Hf2Si (space group I4/mcm), (100) surface, 9.7 Å film
functional: DFT-PBE
electron work function: 3.1 eV

TaAsP (space group C2/m), (100) surface, 4.0 Å film
functional: DFT-PBEsol
electron work function: 5.2 eV

tetragonal AuCuAl4 (space group I422, no. 97), (100) surface plane, 9.2 Å film
functional: PBE+D3
electron work function: 4.1 eV

tetragonal WGeSi (space group I4mm, no. 107), (110) surface plane, 9.2 Å film
functional: vdW-DF
electron work function: 4.2 eV

rock-salt zirconium nitride, (001) surface plane, 6.8 Å film
functional: DFT-PBE
electron work function: 2.3 eV
measured: ZrN (Fm-3m): work function 3.9 eV

B2 TiRu (space group Pm-3m), (110) surface, 4.4 Å film
functional: DFT-r2SCAN
electron work function: 4.4 eV

TiAl2 (space group Cmmm), (010) surface, 18.2 Å film
functional: DFT-r2SCAN
electron work function: 4.3 eV

trigonal titanium disulfide (space group P-3m1, no. 164), sheet, 2 layers
functional: PBE+D3(BJ)
electron work function: 5.8 eV